Calculated properties

monoclinic K3CrRh2Se6 in No. 12 | r2SCAN meta-GGA | per-atom electron population of the occupied K(3p) states 6.0 | occupied K 3p band center relative to the valence band maximum -14.31 eV | per-atom electron population of the occupied Cr(3d) states 4.7 | occupied Cr 3d band center relative to the valence band maximum -1.91 eV | per-atom electron population of the occupied Rh(4d) states 8.0 | occupied Rh 4d band center relative to the valence band maximum -2.04 eV
trigonal ZrNb3V8 in No. 156 | r2SCAN meta-GGA | nearest-neighbour V–V distance 2.49 angstrom | first-neighbor distance r(Nb–V) 2.87 angstrom | first-neighbor distance r(Zr–V) 2.97 angstrom
orthorhombic SrAgSn2 in No. 63 | r2SCAN meta-GGA | DOS at the Fermi level 0.39 per eV per atom
YMn2C2 in Fddd | r2SCAN meta-GGA | relative change in magnetic moment per unit volumetric strain, (dM/M)/(dV/V) 3.60 | bulk modulus 134 GPa
La4Mn3Sb8 in I-42m | r2SCAN+rVV10 | antimony 5s band centre (filled states only, Fermi level at zero) -9.58 eV | per-atom electron population of the occupied Sb(5p) states 3.6 | antimony 5p band centre (filled states only, Fermi level at zero) -2.88 eV
Y5NbN6 in C2/m | r2SCAN meta-GGA | bulk modulus B 190 GPa
orthorhombic CaFeN3 in No. 63 | r2SCAN meta-GGA | relative change in magnetic moment per unit volumetric strain, (dM/M)/(dV/V) 1.30 | bulk modulus 90.4 GPa
monoclinic Li3NbO4 in No. 12 | r2SCAN shifted to the HSE06 gap | direct absorption edge (α = 1 μm⁻¹) 4.09 eV | calculated energy difference ΔE (absorption onset minus band gap) 0.23 eV | direct absorption edge (α = 10 μm⁻¹) 5.46 eV | direct absorption coefficient at 589 nm 0.00 per μm | ideal solar cell efficiency η (thickness L = 0.5 μm, direct absorption) 0.0 %